Calculations on a surface Ir atom (bonded to 9 Ir, and to Cl of the adsorbate; 0.1 Å above the adsorbate-free surface's top heavy atom) beside intact adsorbed SiMe3Cl on pristine Ir(111) (coverage 0.98 per nm²) with r2SCAN on r2SCAN+rVV10 geometries (remark: at best metastable, as a reacted form is lower) yield a Q_Bader of Ir (ground state) of 0.03 e and a Bader charge on core-ionised Ir, counting the hole's positive charge of -0.12 e.
With rev-vdW-DF2, we obtain for a single fluorine adatom on the bare NiSi(010) surface indexed in the Pnma setting with b as the smallest lattice parameter (remark: not checked against measurements; probably depends on the cell's size; the thin slab distorts; the surface is metastable, as it has a lower form) an adsorption energy referenced to the isolated gas-phase atom (negative if bound) of -5.548 eV.
Calculations on the reaction [C2H3O2]* + TiCl4 → Cl* + [C2H3O2]TiCl3* at a full inhibitor layer of acetic acid (bound by AcOH → C2H3O2* + ½ H2; 5.6 per nm²) on clean TiN(100) (1.78 nm² cell, gas at 10 Pa) with transition-state theory on r2SCAN+rVV10 (remark: not checked against measurements; an unconfirmed saddle; the adsorbed precursor is ionized, so this holds only at about one per cell; with estimated vibrations) yield an Arrhenius activation energy at 250 °C, relative to the adsorbed state of 0.50 eV, a log10 of the pre-exponential factor for the reaction from the adsorbed state in s⁻¹ at 250 °C of 11.1, a log10 of the rate constant from the adsorbed state in s⁻¹ at 250 °C of 6.2 and a log10 of the site-normalized forward reaction rate in s⁻¹ at 250 °C, treating the reaction as irreversible of 0.7.
With GGA-PBEsol, we obtain for Mn solute in the Σ19 (331)/[1-10] symmetrical tilt grain boundary of fcc Cu (one solute atom per 1.11 nm²) (remark: the same calculation in r2SCAN missed its lab check) a solute segregation energy to the lowest-energy site from a substitutional site in bulk Cu (negative if bound) of -0.16 eV.